At the optPBE-vdW level, a (001)-oriented surface of W-Rh-Pt compound WRh$_{4}$Pt$_{4}$ in I4/mmm, tetragonal (film 7.8 angstroms in thickness) shows a DOS near E$_{F}$ (about ±0.2 eV) of 1.137 states/eV per atom.